Simulation summary

La2Pt3Al4Sn in P-4m2, Ge substituting for Sn, 1 in 4
functional: DFT-r2SCAN
lattice parameter a: 4.378 angstrom
unit cell dimension c: 10.55 angstrom
average distance from the impurity site to the 4 nearest atoms: 2.566 angstrom
per-atom volume change ΔV/V_0: -0.858 %

ordered In₀.₇₅Ga₀.₂₅As₀.₂₅Sb₀.₇₅ in R3m, rhombohedral
functional: DFT-r2SCAN
lattice parameter a: 4.485 angstrom
unit cell dimension c: 44.00 angstrom
density: 5.553 g/cm^3
mean nearest-neighbour (NN) spacing: 2.701 angstrom
shortest interatomic distance d_min: 2.646 angstrom

barium molybdenum telluride BaMo₆Te₆ in P6̄, hexagonal, tin replacing molybdenum (site 1 of 2), site fraction 1/12
functional: DFT-r2SCAN
lattice parameter a: 9.691 angstrom
unit cell dimension c: 4.596 angstrom
average distance from the impurity site to the 10 nearest atoms: 2.880 angstrom
per-atom volume change ΔV/V_0: 1.050 %

Ti2Nb3N5 in I4/mmm
functional: DFT-r2SCAN
lattice parameter a: 3.068 angstrom
unit cell dimension c: 21.82 angstrom
density: 7.190 g/cm^3
mean nearest-neighbour (NN) spacing: 2.142 angstrom
shortest interatomic distance d_min: 2.087 angstrom

Zn₄Cd₂S₅Se in Pm, monoclinic, mercury replacing cadmium (next to 4 S), site fraction 1/4
functional: DFT-r2SCAN
lattice parameter a: 6.901 angstrom
unit cell dimension b: 3.941 angstrom
unit cell dimension c: 9.663 angstrom
average distance from the impurity site to the 4 nearest atoms: 2.543 angstrom
per-atom volume change ΔV/V_0: 0.172 %

Si₃C in P6̄m2, hexagonal, phosphorus replacing carbon, site fraction 1/8
functional: DFT-r2SCAN
lattice parameter a: 3.503 angstrom
unit cell dimension c: 11.88 angstrom
mean distance between the dopant and the closest atom: 1.873 angstrom
per-atom volume change ΔV/V_0: 3.889 %

intermetallic Au₃Zn in P6̄m2, hexagonal, cadmium replacing zinc, site fraction 1/9
functional: DFT-r2SCAN
lattice parameter a: 2.959 angstrom
unit cell dimension c: 8.954 angstrom
average distance from the impurity site to the 12 nearest atoms: 2.873 angstrom
per-atom volume change ΔV/V_0: 0.948 %

lanthanum fluoride molybdate (LaMoO₄F) in C2/m, monoclinic, phosphorus replacing oxygen (site 1 of 3), site fraction 1/16
functional: DFT-r2SCAN
lattice parameter a: 9.857 angstrom
unit cell dimension b: 7.617 angstrom
unit cell dimension c: 7.404 angstrom
mean distance between the dopant and the closest atom: 2.224 angstrom
per-atom volume change ΔV/V_0: 2.827 %

CaSr₂NAs in Imma, orthorhombic
functional: DFT-r2SCAN
lattice parameter a: 7.169 angstrom
unit cell dimension b: 9.440 angstrom
unit cell dimension c: 7.266 angstrom

AgTeO3 in P21/m, Zn substituting for Ag (3-fold site), 12.5% Zn
functional: DFT-r2SCAN
lattice parameter a: 5.480 angstrom
unit cell dimension b: 7.477 angstrom
unit cell dimension c: 6.896 angstrom
average distance from the impurity site to the 3 nearest atoms: 1.940 angstrom
per-atom volume change ΔV/V_0: 1.033 %

hafnium gallium carbide Hf₂GaC in R3̄m, rhombohedral
functional: DFT-r2SCAN
lattice parameter a: 3.279 angstrom
unit cell dimension c: 20.78 angstrom
density: 11.30 g/cm^3
mean nearest-neighbour (NN) spacing: 2.429 angstrom
shortest interatomic distance d_min: 2.269 angstrom

sodium scandium silver chloride Na₂ScAgCl₆ in R3, rhombohedral
functional: DFT-r2SCAN
lattice parameter a: 6.810 angstrom
unit cell dimension c: 18.08 angstrom

titanium zinc indium nitride Ti₄ZnInN₂ in P6̄m2, hexagonal
functional: DFT-r2SCAN
lattice parameter a: 3.044 angstrom
unit cell dimension c: 13.61 angstrom

ordered Sn₀.₄Ge₀.₂Si₀.₄ in C2/m, monoclinic, gallium replacing germanium, site fraction 1/6
functional: DFT-r2SCAN
lattice parameter a: 7.208 angstrom
unit cell dimension b: 4.161 angstrom
unit cell dimension c: 17.59 angstrom
average distance from the impurity site to the 4 nearest atoms: 2.523 angstrom
per-atom volume change ΔV/V_0: -0.322 %

HfCo2B2 in I4/mmm, F substituting for B, 1 in 10
functional: DFT-r2SCAN
lattice parameter a: 3.436 angstrom
unit cell dimension c: 8.662 angstrom
average distance from the impurity site to the 5 nearest atoms: 2.364 angstrom
per-atom volume change ΔV/V_0: 2.253 %

barium dicarbide (BaC₂) in C2/c, monoclinic
functional: DFT-r2SCAN
lattice parameter a: 7.568 angstrom
unit cell dimension b: 4.778 angstrom
unit cell dimension c: 8.187 angstrom
cell angle beta (conventional cell): 108.7 deg